Computed values

At the r2SCAN+rVV10 level, La2ZnSe4 in Fd-3m shows a bulk-to-shear modulus ratio of 2.80, a v$_{l}$ of 3.96 km s⁻¹, a shear wave velocity of 1.95 km s⁻¹, a Debye-averaged speed of sound of 2.19 km s⁻¹, a T$_{D}$ of 210 K and a κ$_{L}$,min of 0.45 W/m-K.

According to r2SCAN, YBe2B4O8(BO3) in Pna21 has a bulk-to-shear modulus ratio of 1.90, a v$_{l}$ of 8.06 km s⁻¹, a shear wave velocity of 4.48 km s⁻¹, a Debye-averaged speed of sound of 4.99 km s⁻¹, a T$_{D}$ of 696 K and a κ$_{L}$,min of 2.1 W/m-K.

According to r2SCAN, orthorhombic AuMg$_{2}$ in Pnma, No. 62 (remark: metallic, and in good metals electrons carry most of the heat) has a bulk-to-shear modulus ratio of 2.75, a v$_{l}$ of 3.60 km s⁻¹, a shear wave velocity of 1.78 km s⁻¹, a Debye-averaged speed of sound of 2.00 km s⁻¹, a T$_{D}$ of 223 K and a κ$_{L}$,min of 0.56 W/m-K.

According to r2SCAN+U, orthorhombic FeO$_{8}$SbSr$_{4}$ in Cmmm, No. 65 has a bulk-to-shear modulus ratio of 1.84, a v$_{l}$ of 6.22 km s⁻¹, a shear wave velocity of 3.49 km s⁻¹, a Debye-averaged speed of sound of 3.88 km s⁻¹, a T$_{D}$ of 478 K and a κ$_{L}$,min of 1.3 W/m-K.

According to r2SCAN, tetragonal AgCu$_{5}$Pd$_{2}$ in I4/mmm, No. 139 (remark: metallic, and in good metals electrons carry most of the heat) has a bulk-to-shear modulus ratio of 3.21, a v$_{l}$ of 4.71 km s⁻¹, a shear wave velocity of 2.21 km s⁻¹, a Debye-averaged speed of sound of 2.49 km s⁻¹, a T$_{D}$ of 314 K and a κ$_{L}$,min of 0.91 W/m-K.

At the r2SCAN level, Ba5Ga6H2 in P-3c1 shows a bulk-to-shear modulus ratio of 1.87, a v$_{l}$ of 3.28 km s⁻¹, a shear wave velocity of 1.83 km s⁻¹, a Debye-averaged speed of sound of 2.04 km s⁻¹, a T$_{D}$ of 197 K and a κ$_{L}$,min of 0.41 W/m-K.

At the r2SCAN level, orthorhombic Ru$_{2}$Y$_{3}$Zn$_{9}$ in Immm, No. 71 (remark: metallic, and in good metals electrons carry most of the heat) shows a bulk-to-shear modulus ratio of 2.41, a v$_{l}$ of 4.47 km s⁻¹, a shear wave velocity of 2.31 km s⁻¹, a Debye-averaged speed of sound of 2.58 km s⁻¹, a T$_{D}$ of 297 K and a κ$_{L}$,min of 0.76 W/m-K.

At the r2SCAN level, triclinic CuLaO$_{8}$W$_{2}$ in P$\bar{1}$, No. 2 shows a bulk-to-shear modulus ratio of 2.36, a v$_{l}$ of 4.40 km s⁻¹, a shear wave velocity of 2.29 km s⁻¹, a Debye-averaged speed of sound of 2.56 km s⁻¹, a T$_{D}$ of 317 K and a κ$_{L}$,min of 0.86 W/m-K.

At the r2SCAN level, tetragonal Dy$_{11}$In$_{6}$Si$_{4}$ in I4/mmm, No. 139 (remark: metallic, and in good metals electrons carry most of the heat) shows a bulk-to-shear modulus ratio of 1.60, a v$_{l}$ of 4.02 km s⁻¹, a shear wave velocity of 2.35 km s⁻¹, a Debye-averaged speed of sound of 2.60 km s⁻¹, a T$_{D}$ of 265 K and a κ$_{L}$,min of 0.56 W/m-K.

At the r2SCAN+rVV10 level, tetragonal Cu$_{2}$Se$_{4}$V in P$\bar{4}$2m, No. 111 (remark: metallic, and in good metals electrons carry most of the heat) shows a bulk-to-shear modulus ratio of 2.24, a v$_{l}$ of 2.91 km s⁻¹, a shear wave velocity of 1.54 km s⁻¹, a Debye-averaged speed of sound of 1.72 km s⁻¹, a T$_{D}$ of 181 K and a κ$_{L}$,min of 0.41 W/m-K.

According to r2SCAN, tetragonal Ga$_{5}$Ir in I4/mcm, No. 140 (remark: metallic, and in good metals electrons carry most of the heat) has a bulk-to-shear modulus ratio of 2.54, a v$_{l}$ of 4.26 km s⁻¹, a shear wave velocity of 2.16 km s⁻¹, a Debye-averaged speed of sound of 2.42 km s⁻¹, a T$_{D}$ of 281 K and a κ$_{L}$,min of 0.73 W/m-K.

According to r2SCAN, tetragonal LaSnZr in I4/mmm, No. 139 (remark: metallic, and in good metals electrons carry most of the heat) has a bulk-to-shear modulus ratio of 1.76, a v$_{l}$ of 4.21 km s⁻¹, a shear wave velocity of 2.39 km s⁻¹, a Debye-averaged speed of sound of 2.66 km s⁻¹, a T$_{D}$ of 257 K and a κ$_{L}$,min of 0.53 W/m-K.

At the r2SCAN level, tetragonal As$_{4}$Ga$_{2}$SiZn in I$\bar{4}$2m, No. 121 shows a bulk-to-shear modulus ratio of 1.55, a v$_{l}$ of 5.27 km s⁻¹, a shear wave velocity of 3.10 km s⁻¹, a Debye-averaged speed of sound of 3.44 km s⁻¹, a T$_{D}$ of 365 K and a κ$_{L}$,min of 0.81 W/m-K.

According to r2SCAN, MgWO4 in P2/c has a bulk-to-shear modulus ratio of 3.07, a v$_{l}$ of 5.52 km s⁻¹, a shear wave velocity of 2.63 km s⁻¹, a Debye-averaged speed of sound of 2.96 km s⁻¹, a T$_{D}$ of 383 K and a κ$_{L}$,min of 1.1 W/m-K.

At the r2SCAN level, tetragonal PSe$_{3}$Y$_{4}$ in I4/mmm, No. 139 (remark: metallic, and in good metals electrons carry most of the heat) shows a bulk-to-shear modulus ratio of 1.77, a v$_{l}$ of 5.19 km s⁻¹, a shear wave velocity of 2.94 km s⁻¹, a Debye-averaged speed of sound of 3.27 km s⁻¹, a T$_{D}$ of 339 K and a κ$_{L}$,min of 0.75 W/m-K.

At the r2SCAN+rVV10 level, TaO2Cl in Cmcm shows a bulk-to-shear modulus ratio of 1.56, a v$_{l}$ of 4.37 km s⁻¹, a shear wave velocity of 2.57 km s⁻¹, a Debye-averaged speed of sound of 2.85 km s⁻¹, a T$_{D}$ of 338 K and a κ$_{L}$,min of 0.84 W/m-K.